First-principles data

r²SCAN run on BaCaCu₂AsSb (Pmm2, orthorhombic), 2/2 SL finished: avg. distance from Ba to its 12 NNs = 3.404 angstrom